Simulation summary

| crystal | space group | functional | result |
|---|---|---|---|
| Cs2AgInCl6 double perovskite | Fm-3m | revPBE+D3 | formation enthalpy -1.53 eV atom⁻¹ |
| Cr1 O6 Sc3 | R-3 | DFT (PBEsol) | site-resolved spin magnetic moment of Cr 2.34 μB |